First-principles data

the gas-phase protolysis Pt(CH2CHCH2)2 + HCl → Pt(CH2CHCH2)Cl + CH3CHCH2 / r²SCAN-D4//ωB97X-D3(BJ) (remark: the same calculation in ωB97M-V missed its lab check on activation energies; a lower saddle may exist) / activation enthalpy at 298 K relative to the separated reactants on the singlet surface 58.1 kJ mol⁻¹
gas-phase reaction La(iBu)3 → LaH(iBu)2 + Me2C=CH2 / ωB97M-V//PBE0-D3(BJ) (remark: not checked against measurements; the saddle lies below the separated products) / ΔH‡ (298 K), one step 68.1 kJ mol⁻¹ / G_TS − G_reactants at 298 K and 1 bar, single step 66 kJ mol⁻¹ / G_TS − G_reactants at 500 K and 1 bar, single step 65 kJ mol⁻¹ / G_TS − G_reactants at 700 K and 1 bar, single step 63 kJ mol⁻¹